Calculated properties

When LiCuIn2F8 (C2/m, #12) is calculated with rev-vdW-DF2, the volume is 13.4 Å³ per atom.
We ran GGA-PBE on Li2TaSbN4 (C2/m, #12) and found that its volume is 11.2 Å³ per atom.
When TiTaAl4 (Amm2) is calculated with PET-OMat-S (machine-learned potential), the volume is 16.0 Å³ per atom.
When Li4Mg4As3P (P-43m) is calculated with MACE-MPA-0 (machine-learned potential), the volume is 19.5 Å³ per atom.